We ran r2SCAN on ordered CuAlTe$_{0.5}$S$_{1.5}$ in No. 5 and found that its formation energy is -0.79 eV per atom.
When ordered Ba$_{3}$As$_{0.5}$P$_{1.5}$ in No. 146 is calculated with r²SCAN+rVV10 and r²SCAN (remark: signs depend on the cell's orientation), the piezoelectric strain coefficient (d11) is -0.9 pC/N, the piezoelectric strain coefficient (d14) is 0.5 pC/N, the piezoelectric strain coefficient (d15) is 5.3 pC/N, the piezoelectric strain coefficient (d22) is 0.1 pC/N, the piezoelectric strain coefficient (d31) is -1.4 pC/N and the piezoelectric strain coefficient (d33) is 5.4 pC/N.
When silver cadmium oxide (Ag$_{2}$CdO$_{4}$) in No. 88 is calculated with r2SCAN, the electron Frohlich coupling is 1.40, the electron polaron binding is 49 meV and the mean longitudinal polar phonon is 35 meV.
We ran r²SCAN and r²SCAN+rVV10 on cubic Na3SbSe4 in I-43m and found that its static dielectric constant is 13.0.
When cesium manganese sulfide (Cs$_{2}$MnS$_{2}$) in No. 72 is calculated with r²SCAN+rVV10 and HSE06, the electronic permittivity is 3.78, the ionic permittivity is 3.75, the refractive index is 1.94, the birefringence is 0.150, the reflectance below the gap is 0.103 and the electronic polarisability is 18.3 Å³ per formula unit.
We ran r²SCAN+rVV10 on Sb2TeSe2 in R-3m (remark: has imaginary modes) and found that its most imaginary phonon frequency is -14 cm-1 and its highest phonon frequency is 195 cm-1.
When PtK$_{2}$I$_{4}$Cl$_{2}$ in No. 12 is calculated with r²SCAN+rVV10, the energy above hull is 37 meV/atom, the cohesive energy is 2.90 eV/atom, the density is 4.71 g/cm³ and the formation energy with spin-orbit coupling is -1.065 eV/atom.
When Ga$_{3}$LaCaOS$_{6}$ in No. 4 is calculated with r2SCAN, the strongest Raman line is 321 cm-1, the strongest Raman line percent of area is 20, the strongest Raman line efficiency is 330 ×10⁻⁹ per cm per sr, the total Raman efficiency is 1700 ×10⁻⁹ per cm per sr and the mean electronic permittivity is 5.08.
We ran r2SCAN on Sr5Zr3F22 in P21212 (remark: signs depend on the cell's orientation) and found that its electrons' part of the Pockels coefficient (r52) is 0.00 pm/V, its electrons' part of the Pockels coefficient (r63) is 0.00 pm/V and its electrons' part of the Pockels coefficient (r41) is 0.00 pm/V.
We ran r2SCAN on CaB$_{2}$C$_{2}$ in No. 140 and found that its percent change of axes for 1 percent of volume (a) is 0.15 and its percent change of axes for 1 percent of volume (c) is 0.70.
We ran r2SCAN on CrB-type YGe (calculated at 300 K) and found that its median speed (heat carriers along the best direction) is 1.8 km/s and its median lifetime (heat carriers along the best direction) is 15 ps.
When ordered MgSe$_{0.5}$S$_{0.5}$ in No. 122 is calculated with r2SCAN, the energy above hull is 22 meV/atom, the cohesive energy is 3.78 eV/atom and the density is 2.71 g/cm³.
We ran r2SCAN on rubidium hexafluorotitanate in No. 186 and found that its strongest infrared line is 559 cm-1, its strongest infrared line's intensity is 1429 km/mol, its total infrared intensity is 2574 km/mol and its highest polar longitudinal frequency is 655 cm-1.
When Ho$_{3}$LiGe$_{2}$O$_{8}$F$_{2}$ in No. 15 is calculated with r2SCAN, the rms displacement at 298 K (F, a) is 0.096 Å, the rms displacement at 298 K (F, b) is 0.095 Å and the rms displacement at 298 K (F, c) is 0.113 Å.
When SC16 gallium arsenide is calculated with r2SCAN, the formation energy is -0.29 eV per atom. In experiments on GaAs (F-43m), the formation enthalpy is -71 kJ/mol, or -0.368 eV/atom (298 K).
When chalcopyrite magnesium silicon phosphide is calculated with r2SCAN, the band edge's slope at 300 K (conduction edge at a fixed lattice) is -0.09 meV/K, the band edge's zero point shift (conduction edge at a fixed lattice) is -34 meV and the band edge's shift at 300 K (conduction edge at a fixed lattice) is -49 meV.